Computed values

Crystal & System & Method & Remark & Result \\
\hline
amorphous Ga-Zn oxide (Ga:Zn = 1:5) & Zn atom (bonded to 4 O; 3.96 Å from the defect) at interstitial H (charge +1; as a hydroxyl; nearest metals Zn at 2.4 Å, Zn at 2.5 Å, Zn at 2.5 Å, Zn at 2.6 Å and Zn at 2.6 Å) & HSE06 on r²SCAN geometries & such values missed their lab check; a learned potential made the glass & ⁶⁷Zn C_Q 24.5 MHz \\
Al2O3/In0.5Ga0.5As(110) & O atom (bonded to 2 Al at 1.76 to 1.89 Å and 1 Ga at 2.05 Å; 1.0 Å into the amorphous Al2O3 from the interface) in a stack & PBEsol ΔSCF on HSE06 geometries & atoms' shifts narrowly missed their lab check; one small model of the interface; the alloy is an ordered stand-in & E_B − ⟨E_B⟩ for O 1s (average taken inside the amorphous Al2O3) -1.32 eV; initial-state shift ΔE_B of the O 1s level relative to its mean in the interior of the amorphous Al2O3 -0.23 eV; O 1s final-state shift vs. the mean BE inside the a-Al2O3 layer -1.09 eV \\
loss of one H atom from adsorbed SiHCl2 to the surface, forming SiCl2* and H*, on Si-terminated CoSi2(111) & - & harmonic transition-state theory on RPBE//rev-vdW-DF2 & - & log10 k_f(200 °C) in s⁻¹ 9.2; log10 k_f(300 °C) in s⁻¹ 9.8; log10 k_f(400 °C) in s⁻¹ 10.2; log10 of the reverse rate coefficient in s⁻¹ per surface site at 300 °C, for unit coverages of the reacting species 7.7 \\
gas-phase reaction AlCl3(py) → AlCl3 + pyridine & py: pyridine & CCSD(T)//PBE0-D3(BJ) & - & BDE at 298 K 170.1 kJ mol⁻¹ \\